[r2SCAN] tetragonal PtIr₂Mn₅Te₂ (space group P4/nmm, tetragonal): formation energy with respect to competing phases = 52 meV per atom